First-principles data

| Formula | Symmetry | Functional | Remark | Energy of mixing from FeO and CdO in the P42/mmc structure [meV/atom] |
|---|---|---|---|---|
| CdFeO2 | I4122 | PBE+U | doubtful: it includes the strain energy of another functional's geometry | -77.60 |